DFT results

DFT-PBEsol predicts that Ba1 Ir1 O6 Si1 (P312) (remark: doubtful) has a formation energy per atom of -1.94 eV per atom.